Simulation summary

| compound | space group | case | theory | remark | Fe–O bond-stretching stiffness for each of the 2 O atoms closest to Fe [eV/Å²] | spring constant for stretching between iron and the 3rd closest oxygen atom [eV/Å²] | spring constant along the line from iron to the 4th closest oxygen atom [eV/Å²] | k_stretch(Fe–O) for the 5th–6th nearest O [eV/Å²] |
|---|---|---|---|---|---|---|---|---|
| β-Ga2O3 | C2/m | interstitial Fe, charge +3, 5 unpaired electrons | HSE06 | rough, as a distortion around the defect is nearly unstable | 13.5 | 8.1 | 2.2 | -0.8 |